{"compound": "SiO2 on Si(001)", "system": "Si dangling bond (backed by three Si, a model of the Pb1 centre) with added CH3 near the interface, 0.7 Å into the Si from interface 2", "method": "hybrid DFT (HSE06)", "remark": "one site in one model; the site was built around H, so may be tight; a lower structure may be missing; not checked against measurements", "binding energy (positive if bound) relative to a free CH3 radical (charge 0 before and after) [eV]": 2.83, "binding energy (positive if bound) relative to a free CH3 radical (Fermi level at the VBM of Si) [eV]": 2.83, "binding energy (positive if bound) relative to a free CH3 radical (Fermi level at mid-gap of Si) [eV]": 2.83, "binding energy (positive if bound) relative to a free CH3 radical (Fermi level at the CBM of Si) [eV]": 2.66}